Computed values

DFT (r2SCAN) run on amorphous Ga-Zn-O with Ga:Zn = 2:1, 24 Zn atoms, melt-quench model no. 6, without defects (remark: not checked against measurements; a learned potential made the glass) finished: standard deviation of per-atom Zn 1s binding-energy shifts in the initial-state approximation = 0.27 eV, minimum initial-state Zn 1s binding energy shift relative to the mean = -0.43 eV, highest Zn 1s binding energy shift from the atoms' average in the initial-state approximation = 0.59 eV